Simulation summary

An N atom (in H8NSi3; bonded to 3 Si) of reacted trisilylamine (split into ClH8NSi3 (with Cl from the slab, with no bond to the surface) and H (on Ge)) on Si0.5Ge0.5(100)-(2×1), with one Cl on each dimer atom (coverage 0.82 per nm²) was studied in PBEsol ΔSCF on r²SCAN+rVV10 geometries (remark: not checked against measurements; one random arrangement of the alloy; other products may be lower), where its shift in N 1s core ionisation energy relative to nitrogen attached to 3 Si in SiH<sub>3</sub>(NSi<sub>2</sub>H<sub>6</sub>) gas equals -0.68 eV.
Within PBE0-D3(BJ) on r²SCAN+rVV10 geometries, the reaction Si-O + H2 → Si-H + H-O of one molecule with one Si-O bond in low-density a-SiO<sub>2</sub> (one typical bond, r = 1.61 Å, θ(Si–O–Si) = 146°, nearest neighbors of attacked Si: 4 O, of leaving O: 2 Si) (remark: the glass is a bond-switching model) is found to have a calculated band gap E<sub>g</sub> at Γ of the pristine host (no molecule present) of 8.24 eV and a calculated Γ-point electronic gap of the cell in the initial state (molecule in place, not yet reacted) of 8.29 eV.
N<sub>B</sub> in h-boron nitride (spin-polarized, total moment 1 μB at charge state +1 and 0 μB at charge state 0) was studied in HSE06 + one-dimensional multiphonon theory (remark: such values missed their lab check badly, and real capture can be far faster), where its direct MPE hole capture cross section at 300 K (initial charge 0) equals 4.1e-19 cm², its direct MPE hole capture cross section at 150 K (initial charge 0) equals 4.7e-19 cm², its direct MPE hole capture cross section at 450 K (initial charge 0) equals 4.6e-19 cm², its hole trapping coefficient at 300 K via direct multiphonon emission, trap charge state 0 prior to capture equals 3.1e-12 cm³/s and its thermal activation energy of σ<sub>p</sub> near 300 K, hole capture by the defect in charge state 0 equals 0.00 eV.
Within HSE06 hybrid DFT, oxygen-vacancy–chlorine complex near the interface of an amorphous HfO<sub>2</sub> film on amorphous InGaZnO<sub>4</sub> (depth in a-HfO<sub>2</sub> = 5.7 Å, relative to interface 1) (remark: one site in one model; a lower structure may be missing; the passivant doesn't stay bonded at the defect; includes a wider rearrangement of the stack; its depth differs with its charge; not checked against measurements) is found to have a binding energy of Cl relative to a free Cl atom (positive if bound), Fermi level at the VBM of amorphous InGaZnO<sub>4</sub> of 2.67 eV and an E<sub>bind</sub> of Cl (isolated-atom reference, positive = stable against loss of the atom), E<sub>F</sub> at mid-gap of amorphous InGaZnO<sub>4</sub> of 1.36 eV.
Within PBEsol ΔSCF on r²SCAN geometries, F on O's site next to Zn on Ga's site in beta-Ga2O3 (C2/m) (charge 0, on the O site with 3 Ga at 1.84 to 1.94 Å and the Ga site with 4 O at 1.84 to 1.87 Å, atom: F with 2 Ga at 2.06 Å, 1 Zn at 2.09 Å and 1 O at 2.57 Å, part of the defect) (remark: such values missed their lab check, which had only other elements) is found to have a F 1s core-level shift with respect to F_O in the +1 charge state of -0.82 eV.
Within r²SCAN on r²SCAN+rVV10 geometries, the reaction Si-O + CH3OH → Si-OCH3 + H-O of one molecule with one Si-O bond in methylated silica glass (SiCOH) with three Si atoms per methyl group (simulation cell Si<sub>30</sub>C<sub>10</sub>O<sub>55</sub>H<sub>30</sub>) (one 1.63 Å bond chosen for a low-energy final state, first coordination shell 3 O + 1 C around the attacked Si and 2 Si around the leaving O, whose bond angle is 151°) (remark: the same calculation in r2SCAN+rVV10 missed its lab check on reaction energies; the glass is a bond-switching model) is found to have an energy change on reaction, starting from the free gas and the gas-free glass (negative when favoured) of -0.55 eV.
Within DFT (PBEsol), Fe_5/GaN(10-10) (clean surface) (lowest-energy structure found, unreacted with the surface) (remark: the same calculation in r2SCAN+rVV10 missed its lab check) is found to have an energy per atom relative to the bulk metal of 1.52 eV, a mean adsorption energy per atom relative to free atoms (positive = exothermic) of 4.13 eV and an E_3 + E_2 − E<sub>N</sub> (adsorbed clusters, N the total number of atoms) of 1.54 eV.
Within r²SCAN ΔSCF on r²SCAN+rVV10 geometries, an O atom (bonded to Ru, and to As and In of the surface) of intact adsorbed RuO4 on clean In<sub>0.5</sub>Ga<sub>0.5</sub>As(110) slab (surface coverage 0.69 nm⁻²) (remark: not checked against measurements; the alloy is an ordered stand-in; a bond of the surface opens) is found to have an initial-state contribution to the O 1s core-level shift relative to O bonded to Ru in gas-phase RuO<sub>4</sub> of -0.97 eV.
Within ωB97M-V/SMD//B3LYP-D4, the reaction of F⁻(aq) with the low-k SiOCH model cluster Si(CH<sub>3</sub>)(OH)<sub>2</sub>-OSiH<sub>3</sub> that breaks the Si–O bond (extra explicit waters: 6, etchant: 1 M, mechanism: associative) (remark: this method missed its lab check) is found to have a gas-phase electronic energy term in the Gibbs free energy barrier ΔG‡ at 25 °C of -70.5 kJ mol⁻¹, a continuum solvation contribution to the Gibbs energy of activation at 25 °C of 56.7 kJ mol⁻¹, a ZPE correction to the activation free energy at 25 °C of 13.1 kJ mol⁻¹, a thermal enthalpy component of the free energy barrier at 25 °C of -3.4 kJ mol⁻¹ and a −TΔ‡S (25 °C) of 61.3 kJ mol⁻¹.
Within rev-vdW-DF2, Ir(C2H4)Cp adsorbed on Ir(100) (remark: an adsorbate's ring lies on the surface, and has nearly left its metal) is found to have a net Bader charge of the adsorbate of -0.10 e, an adsorbate-induced work function change, one adsorbate per 1.19 nm² of -1.24 eV and a highest harmonic vibrational frequency of the adsorbate of 3100 cm⁻¹.
the conversion of surface-bound HCOOH to surface-bound COOH and one H adatom on Ru(10-15) with acac preadsorbed at an areal density of 1.8 nm⁻² (1.69 nm² cell, acac: acetylacetonate) was studied in RPBE//rev-vdW-DF2 (remark: not checked against measurements), where its Δ<sub>r</sub>E for separately adsorbed species equals -0.83 eV.
crystalline germanium (Fd-3m) with 3.4×10²⁰ cm⁻³ of zinc impurities occupying 0.781% of the lattice sites (periodic charge-neutral doping, pristine r2SCAN lattice constants, SOC not included, using the L-valley conduction band edge) was studied in TASK on r²SCAN geometries (remark: the same calculation in HSE06 missed its lab check; the band edge that is followed isn't the host's outermost in this method), where its calculated host band gap change from the same number of free holes alone (jellium countercharge, no dopant atoms) equals 0.008 eV.
Within HSE06 on r²SCAN geometries, Be_Si at the 60° perfect dislocation in silicon (Si) (Fd-3m) (Burgers vector 1/2⟨110⟩, line along ⟨110⟩, glide plane (111), core structure: glide set, with a 5/7 ring and its core atoms paired along the line, one defect per 15.4 Å of line) (remark: the same calculation in r2SCAN missed its lab check) is found to have a dislocation binding energy with the Fermi level at the middle of the band gap, positive if attractive, defect charge -2 in the bulk and 0 at the dislocation core of 0.98 eV, a defect–dislocation interaction energy at defect charge q = 0, with attraction counted as positive of 1.61 eV and a defect–dislocation interaction energy at defect charge q = -2, with attraction counted as positive of 0.48 eV.
Within HSE06 ΔSCF on HSE06+D3(BJ) geometries, an O atom (bonded to 2 Al at 1.73 to 1.76 Å with an angle of 116°; 3.5 Å from the defect's centre; 1.7 Å into the amorphous Al2O3 from the interface) at an O dangling bond (backed by two Al) (charge +1; 0.1 Å into the amorphous Al2O3 from the interface) in a stack of monolayer MoS<sub>2</sub> capped with amorphous Al<sub>2</sub>O<sub>3</sub> (remark: atoms' shifts narrowly missed their lab check; one small model of the interface; includes a wider rearrangement of the stack; atoms move off their sites; the defect has rebonded away from its first site) is found to have a change in the same atom's O 1s binding energy on introducing the defect of -0.13 eV.
Within one-shot HSE06 on r²SCAN+rVV10 orbitals and geometries, a free-standing (100) film of 6 cation layers cut from polar orthorhombic (Pca21) HfO2 (polar axis c, 1×2 cell, bare, doped with 1 Mg for Hf and 1 O vacancy per 51 Å² cell, dopants in the second cation layer) (remark: the same calculation in r2SCAN+rVV10 missed its lab check; the doped film is only metastable with the dopants in the middle; includes a rearrangement of a face with the dopants in the middle) is found to have a Mg segregation energy relative to the central layer of the film, negative for favorable segregation of -0.761 eV per Mg.
Within HSE06 on r²SCAN geometries, ZnO (P63mc) with Tl on 6.25% of the Zn sites (2.6×10²¹ cm⁻³) (periodic array of neutral dopants, at the undoped r2SCAN lattice, no spin-orbit coupling) (remark: not checked against measurements; its carriers are neither clearly free nor bound) is found to have an E<sub>V</sub>(doped) − E<sub>V</sub>(undoped) with the host cores aligned of 0.013 eV, a band-unfolding weight of the VBM state of 88 % and a Tl character at the top of the valence band of 0.6 %.
Al-Mo co-doped Pbcn HfO<sub>2</sub> (12.5 cat.% Al, 6.25 cat.% Mo) (zero stress, one Hf<sub>26</sub>Al<sub>4</sub>Mo<sub>2</sub>O<sub>64</sub> special quasirandom structure (SQS)) was studied in r2SCAN meta-GGA (remark: not checked against measurements), where its energy above the polar orthorhombic phase (Pca2_1) equals -48.5 meV per formula unit.
dissociation of adsorbed SiH<sub>3</sub>N(CH<sub>3</sub>)<sub>2</sub> into SiH<sub>2</sub>N(CH<sub>3</sub>)<sub>2</sub>* and H* on Si-terminated MoSi<sub>2</sub>(112) (tetragonal phase) bearing 8.1 CO per nm² (slab area 1.24 × 10⁻¹⁴ cm² per cell) was studied in harmonic transition-state theory on optB88-vdW//rev-vdW-DF2 (remark: the same calculation in rev-vdW-DF2 missed its lab check on clean surfaces' barriers; the layer has a lower arrangement that the search missed; the surface itself rearranges; counts from the reactant's rearranged layer; the top may be too high, as its layer is in a higher form than the reactant's; may include a further rebuilding of the surface; only an estimate, as no saddle converged; may be too fast, as any rise to the separated fragments isn't counted), where its base-10 logarithm of the reaction probability per incident gas molecule at 300 °C, if not blocked by the layer equals -8.3.
Within HISS, a Si dangling bond (backed by three N) with Sb in place of the Si near the interface of Si3N4 on the polar faces of GaN (5.1 Å into the amorphous Si3N4 from interface 2, the N face, (000-1), of GaN against Si3N4) (remark: one site in one model; shallow levels aren't counted; the carrier is trapped on other atoms nearby) is found to have a stable defect charge at E<sub>F</sub> − E<sub>V</sub> = 0, with E<sub>V</sub> that of GaN of 2 e and a favored charge state under n-type-limit conditions, E<sub>F</sub> = E<sub>C</sub> of GaN of -2 e.
Os<sub>Al</sub> in rhodium aluminide (RhAl) (Pm-3m) (chemical potentials bounded by the elemental phases or spontaneous vacancy formation, competing compounds not considered) was studied in PBEsol on r²SCAN geometries (remark: not checked against measurements), where its dissolution energy of Os from bulk Os (Rh-rich) equals 2.43 eV and its dissolution energy of Os from bulk Os (Al-rich) equals 4.37 eV.
Within rev-vdW-DF2, CH<sub>3</sub>CHI on CH<sub>2</sub>CHCH<sub>2</sub>-precovered Rh(111) (3.0 CH<sub>2</sub>CHCH<sub>2</sub>/nm²) (slab area 1.01 × 10⁻¹⁴ cm² per cell) (remark: this method missed its lab check on clean surfaces; the layer rearranges into a higher form than its reference, and a lower one may exist; an adsorbed state may be short-lived) is found to have an E<sub>form</sub> (ref. CH<sub>4</sub>(g), HI(g), H<sub>2</sub>(g)) of 1.03 eV.
Within r²SCAN ΔSCF on r²SCAN+rVV10 geometries, a C atom (bonded to 3 H and Al; one of 2 alike) of intact adsorbed AlMe2Cl on amorphous Si<sub>3</sub>N<sub>4</sub> terminated with 4.3 F and 4.3 NH per nm² (surface coverage 0.86 nm⁻²) (remark: its lab check passed, but had no case like this; one small patch, and a learned potential made the glass; the surface is metastable, as it has a lower form) is found to have a C 1s BE (vs. E<sub>vac</sub> of the adsorbate-free surface, one-point calibration to experiment) of 287.70 eV.
The etch reaction AlF3(s) + CF3COOH(g) → AlF2(CF3COO)(g) + HF(g) of AlF<sub>3</sub> bulk (R-3c) was studied in r²SCAN+rVV10, where its overall energy of reaction per atom etched equals 3.19 eV.
Within PBEsol on r²SCAN geometries, Nb<sub>Ti</sub> in titanium nitride (TiN) (Fm-3m) (remark: not checked against measurements) is found to have a solution energy of Nb relative to bulk Nb and bulk Ti of 1.52 eV.
the reaction Co(tmeda)Cl2* + H* → Co(tmeda)Cl* + HCl* on Co/Si-terminated CoSi2(110) (tmeda: tetramethylethylenediamine) was studied in optB88-vdW//rev-vdW-DF2 (remark: the same calculation in rev-vdW-DF2 missed its lab check; the path's real top is probably higher; probably too high; only an estimate, as no saddle converged), where its barrier height from the separately adsorbed reactants equals 0.91 eV.
Within HISS, H_i near the HfO<sub>2</sub>/InP(001) interface with In termination (4.5 Å into the InP from interface 2, the lower cation-terminated (001) face of InP against HfO2, bonded to 1 H at charge +1, bonded to 1 In at charge -1) (remark: one site in one model; one charge is only metastable; the defect moves or rebonds away from this site; its depth differs with its charge; the same calculation in HSE06 missed its lab check) is found to have a trap energy E<sub>T</sub> − E<sub>V</sub> for the +1/0 transition, with respect to the InP valence band of 3.35 eV and a trap energy E<sub>T</sub> − E<sub>V</sub> for the +1/-1 transition, with respect to the InP valence band of 2.30 eV.
An O atom (in H2O2Zr; bonded to H and Zr, and to Hf of the surface) of the adsorbed product of the step O-H* + O-Zr(OH)3* → (O)2Zr(OH)2* + H2O (earlier: ZrCl4 binds at O-H and loses Cl as HCl, then H2O replaces the grafted group's Cl with OH, releasing HCl (three times)) on hydroxylated (-111) face of monoclinic-phase HfO<sub>2</sub> bearing 2.3 terminal and 2.3 bridging OH groups per square nanometer (surface coverage 0.76 nm⁻²) was studied in PBEsol ΔSCF on r²SCAN+rVV10 geometries (remark: not checked against measurements; the product may have lower forms), where its shift in O 1s core ionisation energy relative to oxygen attached to 2 H in H<sub>2</sub>O gas equals -2.72 eV.
A surface Mg atom (bonded to 4 O, and to 2 F of the adsorbate; level with the adsorbate-free surface's top heavy atom) beside the adsorbed product of the step WF6 → WF5* + F* on bare MgO(100) (coverage 0.71 per nm²) was studied in r²SCAN ΔSCF on r²SCAN+rVV10 geometries (remark: its lab check passed, but had no case like this; its calibration, in a metal, may not carry over; the product may have lower forms), where its Mg 2p3/2 BE (vs. E<sub>vac</sub> of the adsorbate-free surface, one-point calibration to experiment) equals 53.78 eV.
Within harmonic transition-state theory on RPBE//rev-vdW-DF2, the Cu(acac)2* → Cu(CH<sub>3</sub>C(O)CHC(CH<sub>2</sub>)O)(acac)* + H* step on Al-terminated θ-CuAl<sub>2</sub>(001) with 2.7 CH<sub>3</sub>CH(CH<sub>2</sub>)CH<sub>3</sub> per 100 Å² preadsorbed (1.83 nm² cell, acac: acetylacetonate) (remark: the surface itself rearranges; the layer rearranges into a higher form than its reference, and a lower one may exist; the search may have missed a lower arrangement of the layer; may be too fast, as any rise to the separated fragments isn't counted) is found to have a base-10 logarithm of the reaction probability per incident gas molecule at 300 °C, if not blocked by the layer of -17.0.
interstitial O<sub>2</sub> in amorphous Ga-Zn-O (Ga:Zn = 5:1) (next to a void, where at charge 0 it settles as molecular O<sub>2</sub> in the triplet state, both O atoms lacking bonds to metal cations) was studied in DD-PBE0 (remark: a learned potential made the glass; not checked against measurements, and a related check on crystals missed; one site in one model), where its effective correlation energy U_eff equals 0.67 eV.
The N<sub>O</sub>–Ti<sub>In</sub> pair in cubic indium oxide (charge 0, on the In site with 6 O at 2.13 to 2.23 Å, atom: N with 1 Ti at 1.86 Å and 3 In at 2.22 to 2.25 Å, part of the defect) was studied in r²SCAN ΔSCF (remark: such values missed their lab check), where its N 1s core-level shift with respect to N_O in the -1 charge state equals 0.64 eV, its initial-state contribution to the N 1s core-level shift relative to substitutional N on the O site in charge state -1 equals 0.60 eV and its final-state relaxation contribution to the N 1s BE shift (reference: N on the O sublattice at charge -1) equals 0.04 eV.
A C atom (bonded to O and 2 C, and to 2 Ta of the surface) of intact adsorbed acetylacetone (enol) on bare Ta(110) (coverage 0.81 per nm²) was studied in r²SCAN ΔSCF on r²SCAN+rVV10 geometries (remark: its lab check passed, but had no case like this), where its E<sub>B</sub>(C 1s) (E<sub>F</sub> = 0, calibrated to one experimental line) equals 285.74 eV.